crystal  functional  remark  mean bond distance [Å]  ΔEf [eV per atom]
a-BMgOxNy (B:Mg = 53:47, O:N = 71:29)  r²SCAN+rVV10  a learned potential made the glass  1.790  -2.20
amorphous Si68Mg26B6 oxynitride with 45% N  r²SCAN+rVV10  a learned potential made the glass  1.787  -2.04
amorphous Si54Na28B18 oxide  r²SCAN+rVV10  a learned potential made the glass  1.858  -2.75
a-SiCaBOxNy (Si:Ca:B = 52:36:12, O:N = 58:42)  r²SCAN+rVV10  a learned potential made the glass  2.011  -2.29
a-SiBCaOxNy (Si:B:Ca = 70:16:14, O:N = 39:61)  r²SCAN+rVV10  a learned potential made the glass  1.839  -1.77